Simulation summary

Compound & System & Method & Spin-up minus spin-down electron count in the atom's Voronoi cell [electrons] & Integrated d spin density inside the atomic PAW sphere [electrons] \\
\hline
m-HfO2 & Ta–Sc defect pair (Ta(Hf)–Sc(Hf)), charge -1, spin 1/2, about C1 symmetry, nucleus: Sc with 7 O at 2.06 to 2.34 Å, part of the defect, 3.25 Å from the atom with the most spin & HSE & 0.002 & 0.001 \\